Within DFT (r2SCAN), La2Pt6P3 (space group I41/amd, #141) is found to have a Drude plasma frequency of 3.18 eV, a root-mean-square Fermi velocity of 3.79 ×10⁵ m/s, a bulk resistivity × electron mean free path of 20.0 ×10⁻¹⁶ Ω m², a minimum plasma frequency of 1.10 eV, a maximum plasma frequency of 3.82 eV and a ρλ along the most favorable axis of 14.0 ×10⁻¹⁶ Ω m².
ErHg2 (space group P6/mmm, #191) was studied in DFT (r2SCAN), where its unscreened Drude plasma energy equals 5.74 eV, its minimum unscreened plasma energy over polarizations equals 4.95 eV, its energy of the lowest plasmon mode equals 7.47 eV, its Q_LSP (−ε′/ε″) at 633 nm equals 0.28, its αs (opaque sample) equals 39 % and its T_lum (film thickness 10 nm) equals 30 %.
Within r2SCAN+rVV10, Li2SeCl6 (space group R-3) is found to have an energy separation between the two highest valence bands of 0.34 eV.
Within DFT (r2SCAN), NbZnAl2 (space group I-4m2, #119) is found to have an enthalpy of formation of -0.31 eV/atom.
Within DFT (r2SCAN), V2O5 (space group Cc, #9) is found to have a B/G ratio of 1.32, a vl of 4.54 km/s, a shear sound velocity of 2.79 km/s, an average sound speed v_avg of 3.08 km/s, a Debye temperature of 385 K and a minimum lattice thermal conductivity of 1.0 W/m-K.
Within r2SCAN+U, EuMnTeO6 (space group P312, #149) is found to have a m(Eu) of 6.23 μ_B and a m(Mn) of 3.18 μ_B.
Within DFT (r2SCAN), Sr16Ru15O48 (space group P-1, #2) is found to have a G-modulus of 77.9 GPa, a tensile modulus of 203 GPa, a Poisson's coefficient ν of 0.30, a theoretical density of 6.31 g cm⁻³, a bulk modulus of 169 GPa and an elastic anisotropy (universal index) of 0.08.
Within hybrid DFT (HSE06), NaSn (space group I41/acd) is found to have a calculated energy band gap of 0.73 eV.
Within DFT (r2SCAN), LiMnIO6 (space group P312) is found to have a principal component of the electric field gradient at the oxygen site of 12.2 ×10²¹ V/m², a quadrupole asymmetry parameter for oxygen of 0.85, a magnitude of the O quadrupole coupling constant of 7.53 MHz and a position of the highest-frequency peak in the oxygen NQR spectrum of 2.04 MHz.
Within DFT (r2SCAN), Y4Se7 (space group P-42m, #111) is found to have a DOS at the Fermi level of 0.12 per eV per atom.
RbBiCo2Cl8 (space group R-3, #148) was studied in r2SCAN+U+rVV10, where its principal component of the electric field gradient at the rubidium site equals 1.29 ×10²¹ V/m², its quadrupole asymmetry parameter for rubidium equals 0.00, its magnitude of the Rb quadrupole coupling constant equals 4.15 MHz, its position of the highest-frequency peak in the rubidium NQR spectrum equals 2.08 MHz, its principal component of the electric field gradient at the bismuth site equals -1.30 ×10²¹ V/m² and its quadrupole asymmetry parameter for bismuth equals 0.00.
Within r2SCAN+rVV10 shifted to the HSE06 gap, Bi2SeS2 (space group Immm) is found to have a calculated absorption onset energy minus bandgap of 0.13 eV, an E_onset (direct absorption, α = 10/μm) of 1.82 eV, a linear absorption coefficient (direct transitions, 589 nm) of 17 per μm and an ideal solar cell efficiency for a 0.5 μm thick absorber with direct absorption only of 29.4 %.
Within r2SCAN+rVV10 shifted to the HSE06 gap, TlTaBr6 (space group C2/c) is found to have a static index of refraction (electronic only) of 2.27, an ion-clamped dielectric constant of 5.16, a refractive index at 589 nm of 2.52, a long-wavelength birefringence of 0.054, a birefringence at a wavelength of 589 nm of 0.109 and an E_onset (direct absorption, α = 1/μm) of 2.71 eV.
Within DFT (r2SCAN), Zr6PtSi2 (space group P-62m, #189) is found to have an ε′(633 nm) of -2.6 and an imaginary permittivity ε″ at 633 nm of 24.
Within DFT (r2SCAN), TlCu6S4 (space group I4/mmm, #139) is found to have a Drude plasma frequency of 1.86 eV, a root-mean-square Fermi velocity of 2.37 ×10⁵ m/s, a bulk resistivity × electron mean free path of 36.1 ×10⁻¹⁶ Ω m², a minimum plasma frequency of 0.88 eV, a maximum plasma frequency of 2.19 eV and a ρλ along the most favorable axis of 26.3 ×10⁻¹⁶ Ω m².
CsKCrO4 (space group P21/m, #11) was studied in DFT (r2SCAN), where its energy separation between the two highest valence bands equals 0.00 eV.